{"formula": "the reaction Ru(CH3C(CH)C(CH2)CH3)* → Ru* + CH3C(CH)C(CH2)CH3* on Ru(0001)", "xc": "rev-vdW-DF2", "remark": "this method puts whole depositions too far uphill", "reaction energy with each species adsorbed separately [eV]": -0.36}
{"formula": "the reaction CH3CH2OH* → CH2CH2OH* + H* on Mo(110)", "xc": "rev-vdW-DF2", "remark": "not checked against measurements", "reaction energy with each species adsorbed separately [eV]": -0.55}